First-principles data

Task: estimate the rev-vdW-DF2 result for pyrochlore Lu₂Ti₂O₇ in Fd3̄m (+1% uniaxial strain along [001], other dimensions held).
Answer: calculated VBM–CBM gap 2.59 eV

Q: What does PBEsol+DMFT give for CoAgTe₄ in P2/m (at 0.5 GPa)?
A: The calculated VBM–CBM gap is 0.00 eV.